Computed values

Compound  Space group  System  Method  Remark  Result
CsSbTe2  R3m  -  DFT-PBEsol  -  C33 51.32 GPa; C44 17.52 GPa; Poisson's ratio (Hill) 0.279; v_L (polycrystal) 2.914 km/s; shear sound speed (polycrystalline) 1.613 km/s; Debye temperature (elastic) 158.9 K
Sc3CoAg2  Cmmm  -  r²SCAN+rVV10  -  volume 18.0 Å3/atom
W₄N₃  Cmmm  -  DFT-r2SCAN  -  ΔH_f -0.14 eV/atom
NbWS₄  P2/m  -  v2-sregTM  -  refractive index at a wavelength of 193 nm 2.175; extinction coefficient at 193 nm 2.303
CoRu₆Cu₅  Immm  -  DFT-r2SCAN  -  ρ_calc 10.84 g/cm3; avg. NN distance r_NN 2.540 Å; cell parameter a 3.595 Å; cell length b 7.732 Å; c 10.84 Å; ⟨d⟩ from the Ru site to its 12 NNs 2.612 Å
Ta₇W  Cmmm  -  EAM (force field)  without LO-TO splitting  ω_max(Γ) 165 cm-1
Sr2HfPbSe6  P4mm  -  DFT-HSE06  -  theoretical E_gap 0.00 eV
ordered Sn₀.₂₅Ge₀.₇₅S  Pmmm  0.5 GPa  DFT (LDA)  -  volume 19.6 Å3/atom
BaZnIn₆  P4/mmm  -  DFT-r2SCAN  -  cell parameter a 5.028 Å; c 8.765 Å; ρ_calc 6.681 g/cm3; avg. NN distance r_NN 2.998 Å
blue gold (AuIn₂)  -  +3% (110) biaxial strain, out-of-plane dimension fixed  HISS+SOC  -  average DOS within approximately ±0.2 eV of the Fermi level 0.306 states/eV per atom; mean carrier speed at the Fermi energy 13.14 10⁵ m/s; average in-plane stress (tensile positive) 3.693 GPa
Co₅Pd₂Ni₅  C2/m  (010) in-plane biaxial strain of -2%  DFT-PBEsol  -  volume 10.9 Å3/atom
Sc₅Bi₄Se  I4/mmm  -  DFT-PBEsol  -  ΔH_f -0.90 eV/atom
Sc2GaAlN4  I-4  +3% uniaxial strain along [110]  evGW0@r²SCAN  -  theoretical minimum vertical band gap 4.365 eV
IrPt5  C2/m  at 12 GPa  DFT-HSE06  -  theoretical E_gap 0.00 eV
Cr2HfZr2S8  C2/m  -  PET-OMat-S (machine-learned potential)  without LO-TO splitting  ω_max(Γ) 347 cm-1
RbZn2Br5  C2  -  SOGGA  -  electron effective mass 0.34 m_e